compound	symmetry	system	functional	remark	result	expt.
K₂NaAlAs₂	Ibam, orthorhombic	-	r2SCAN	-	net spin moment 0.00 μB/atom	-
Hf6C	P-31m	-	LDA	-	net spin moment 0.00 μB/atom	-
LaScSb	I4/mmm, tetragonal	-	r2SCAN	-	net spin moment 0.60 μB/atom	-
Hf₅MnRu₄(105)	P4/mmm, tetragonal	-	r2SCAN	-	vacuum work function 4.37 eV	-
Gd₃Al₅O₁₂ garnet	-	-	BEEF-vdW	-	net spin moment 0.00 μB/atom	-
ordered Mg₀.₇₅Cd₀.₂₅S	I4̄2m, tetragonal	-	DD-r2SCANH with spin-orbit coupling	-	computed bandgap energy 4.80 eV	-
Rb₂In₇Bi	P4mm, tetragonal	-	r2SCAN+rVV10	-	net spin moment 0.00 μB/atom	-
Pt2Mo-type VNi2	Immm	-	r2SCAN	-	heat of formation -0.23 eV per atom	-
GdBiSe₃	Pnma, orthorhombic	-	r2SCAN+rVV10	-	energy separation to the next conduction band at the CBM 0.34 eV; minimum splitting between the top two valence bands near the VBM 0.00 eV; mh* along the lightest direction 0.37 m0; maximum eigenvalue of the hole effective-mass tensor 3.39 m0; energy separation between the VBM and the opposite-spin valence band edge 0.00 eV; energy separation between the highest and second-highest valence bands at the VBM k-point 0.18 eV	-
rock-salt cesium fluoride	Fm3̄m, cubic	-	r2SCAN	-	crystal density 4.65 g/cm3; E_coh 3.64 eV per atom	density = 4.64 g/cm³ (single crystal), cohesive energy = 3.6 eV per atom (from formation heats)
PtAu₃Ga₂	Cmc2₁, orthorhombic	-	r2SCAN	-	heat of formation -0.26 eV per atom	-
Hf₃V₃N	Fd3̄m, cubic	-	r2SCAN+rVV10	-	volume per atom 15.4 Å³/atom	-
AgAsSe	Pnma, orthorhombic	-	r2SCAN	-	bulk modulus K 48 GPa	-
MnGaF₅	C2/c, monoclinic	-	HSE06	-	computed bandgap energy 4.83 eV	-
Al3GeCN3	Pm	(013) surface	r2SCAN	may be polar	γ_surf 2.37 J/m²	-
CuIr₂O₆(101̄0)	P321, trigonal	-	RPBE	-	oxygen adsorption energy calculated with the RPBE functional 2.18 eV; ΔE_OH* (RPBE) 0.48 eV; ΔE_O* − ΔE_OH* from RPBE 1.69 eV	-